crystal & space group & case & method & ER of the wire-grid polarizer (WGP) at 193 nm [dB] & wire-grid transmission for the passed polarisation at 193 nm [%] \\
\hline
Ru4GaGe3 & #146 & gap: HSE06, wavelength: 193, period: 100, width: 30, height: 150 & Meep, on r2SCAN+rVV10 & 27.8 & 31 \\
Zn4In15GaO4N16 & P1 & - & Meep, on r2SCAN+rVV10 & 28.3 & 31 \\